First-principles data

the gas-phase dissociative electron attachment e⁻ + Zr(MeCp)2Me → Zr(MeCp)Me + MeCp⁻ by ωB97M-V//ωB97X-D3(BJ) (remark: not checked against measurements) → 0 K thermochemical limit for the reaction 3.16 eV
the gas-phase dissociative electron attachment e⁻ + NiCl2(C2H4) → NiCl(C2H4)⁻ + Cl by PBE0-D3(BJ)//ωB97X-D3(BJ) (remark: not checked against measurements; the double hybrid and the other functionals disagree) → 0 K thermochemical limit for the reaction 1.35 eV
the gas-phase ion-pair formation e⁻ + TiCp(OMe)2 → TiCp(OMe)⁺ + OCH3⁻ + e⁻ by B2GP-PLYP-D3(BJ)//ωB97X-D3(BJ) (remark: not checked against measurements) → 0 K thermochemical limit for the reaction 8.88 eV
the gas-phase dissociative ionization e⁻ + HfCl3(OSiMe3) → HfCl3⁺ + OSiMe3 + 2 e⁻ by r2SCAN-D4//ωB97X-D3(BJ) (remark: not checked against measurements) → 0 K thermochemical limit for the reaction 13.79 eV
gas-phase dissociative ionization e⁻ + GaCl2(OtBu) → GaCl(OtBu) + Cl⁺ + 2 e⁻ by B2GP-PLYP-D3(BJ)//ωB97X-D3(BJ) (remark: not checked against measurements) → 0 K thermochemical limit for the reaction 17.07 eV
gas-phase dissociative ionization e⁻ + Ti(vinyl)Cl3 → TiCl3 + C2H3⁺ + 2 e⁻ by ωB97M-V//ωB97X-D3(BJ) (remark: not checked against measurements; unsure, as CCSD(T) disagrees) → 0 K thermochemical limit for the reaction 10.85 eV
the gas-phase dissociative ionization e⁻ + Rh(Me-amd)(C2H4)2 → Rh(Me-amd)(C2H4)⁺ + C2H4 + 2 e⁻, Me-amd: N,N'-dimethylacetamidinato by r2SCAN-D4//ωB97X-D3(BJ) (remark: not checked against measurements) → 0 K thermochemical limit for the reaction 8.06 eV
gas-phase dissociative ionization e⁻ + BMe2(NH3) → BMe2 + NH3⁺ + 2 e⁻ by PBE0-D3(BJ)//ωB97X-D3(BJ) (remark: not checked against measurements) → 0 K thermochemical limit for the reaction 10.91 eV
AlCl⁻ + H<sub>2</sub>O channel of dissociative attachment to AlCl(OH<sub>2</sub>) in the gas phase by r2SCAN-D4//ωB97X-D3(BJ) (remark: not checked against measurements) → 0 K thermochemical limit for the reaction 0.01 eV
dissociative ionization of gaseous InCl<sub>3</sub>(CO) to InCl<sub>3</sub>⁺ + CO + 2e⁻ by electron impact by r2SCAN-D4//ωB97X-D3(BJ) (remark: not checked against measurements) → 0 K thermochemical limit for the reaction 11.15 eV
the gas-phase ion-pair formation e⁻ + HfCl2(OtBu) → HfCl2⁻ + OtBu⁺ (rearranged) + e⁻ by r2SCAN-D4//ωB97X-D3(BJ) (remark: not checked against measurements) → 0 K thermochemical limit for the reaction 10.16 eV
gas-phase dissociative electron attachment e⁻ + InCl2(OSiMe3) → InCl2⁻ + OSiMe3 by B2GP-PLYP-D3(BJ)//ωB97X-D3(BJ) (remark: not checked against measurements) → 0 K thermochemical limit for the reaction 0.45 eV